Calculated properties

The reaction [C4H7O2]* + Mo(CO)6 → [C4H7O2]Mo(CO)5* + CO at a full inhibitor layer of butanoic acid (bound by nPrCOOH + OH* → C4H7O2* + H2O; 3.4 per nm²) on a-SiO2 (4.1 OH/nm²) (1.45 nm² cell) was studied in r²SCAN+rVV10 (remark: not checked against measurements; one patch of a glass that a learned potential made; the slab has a lower form), where its reaction energy from the separated reactants to the adsorbed products equals 0.33 eV.
The C_{i} defect in 3C-SiC (3C polytype, charge +1, spin 1/2, about D2 symmetry, nucleus: C with 4 Si at 1.84 to 1.90 Å, 2.79 Å from the atom with the most spin, mean of 4 alike) was studied in HSE, where its A_iso(¹³C) equals 20.4 MHz, its anisotropic ¹³C HFC A_aniso (A∥ = A_iso + 2A_aniso) equals 3.47 MHz, its site spin magnetisation (Voronoi-cell integration) equals 0.034 electrons, its atomic s spin population ρs (PAW sphere) equals 0.003 electrons and its net p-electron spin within the atom's projector augmented-wave sphere equals 0.017 electrons.
Within HSE, Mg2Ni3Si [R-3m] (r2SCAN structure) is found to have a ⟨vF⟩ of 7.38 ×10⁵ m/s.
An O atom (bonded to C; one of 3 alike) of intact adsorbed Mo(CO)6 on uncovered (0001) face of cobalt (coverage 1.19 per nm²) was studied in RPBE ΔSCF on r²SCAN+rVV10 geometries (remark: its lab check passed, but had no case like this; at best metastable, as a reacted form is lower; a charge-transfer final state, so the main line may lie higher), where its O 1s binding energy (referenced to the Fermi level, calibrated to one measured line) equals 532.36 eV.